Computed values

formula & space group & theory & a [Å] & lattice constant c [Å] \\
\hline
Nb2ZrSi2C5 & P3m1 & r²SCAN & 3.289 & 13.93 \\